DFT results

BaNCSCl (P2_1/m) by mBJ (remark: doubtful) → me* 2.06 m₀
chalcopyrite-type ZnGeP2 by optB88-vdW → me* 0.08 m₀
Ca3HfTi2O9 (P-3m1) by r²SCAN → me* 0.66 m₀
Ge2SeTe, 2D form by GLLB-SC → me* 0.56 m₀
CdZn3S2Te2 (Cmm2), +1.5% uniaxial strain along [001], other dimensions held by PBEsol → me* 0.10 m₀
SrZrO2I2 (P4mm) by PBE → me* 0.72 m₀
MgSc2PbO6 (Imm2) by PBE → me* 0.41 m₀
Ca2AsH (P-6m2), at 6 GPa by PBEsol → me* 1.36 m₀
Cs2TlBiBr6 (Fm-3m), -1.6% biaxial strain in the (001) plane by PBE → me* 0.25 m₀
Zn2GaAl3O8 (R-3m) by PBEsol → me* 0.31 m₀
GeSi7 (P-4m2) by LDA (remark: doubtful) → me* 0.36 m₀
KI (Fm-3m), at 3 GPa by LDA → me* 0.29 m₀; vs experiment: KI (NaCl structure, Fm-3m) at ambient pressure: electron mass 0.398 m_e (band mass, not polaron mass)
ZrSi4GeN8 (I-4), -0.8% biaxial strain in the (001) plane by GFN1-xTB (tight binding) → me* 3.70 m₀
delafossite CuTaN2, +0.8% biaxial strain in the (10-10) plane by RPBE+U (remark: doubtful) → me* 0.43 m₀
Rb2Sn2O3 (R-3m) by PBE (remark: doubtful: the differences between the cells may be largely numerical noise or rounding) → me* 0.33 m₀
Pb5S2Se2Te (I4mm) by PBE → me* 0.54 m₀
Ba3ZrTi2O9 (Cmmm), -1.6% uniaxial strain along [100] by PW91 (remark: doubtful: the result may have an error that comes from the set-up or the analysis) → me* 0.62 m₀
Ag2PbSiS4 (C2/m) by PBE (remark: doubtful: the gap is so narrow that the bands may be inverted) → me* 0.49 m₀
TiF2Br2 (Cmmm) by GLLB-SC (remark: doubtful) → me* 1.94 m₀
YScAl2N4 (Pmm2), -4.5% uniaxial strain along [100], other dimensions held by LDA → me* 0.31 m₀
Ga5Al3N8 (P3m1), +0.5% uniaxial strain along [1-100] by PBEsol → me* 0.23 m₀
Ge4STe3 (Pm) by rev-vdW-DF2 (remark: doubtful: the gap is so narrow that the bands may be inverted) → me* 0.16 m₀
MgZnGe2O6 (R3) by PBE+D3(BJ) → me* 0.26 m₀
TaVO5 (P2_1/m), at 3 GPa by PBEsol (remark: doubtful) → me* 5.08 m₀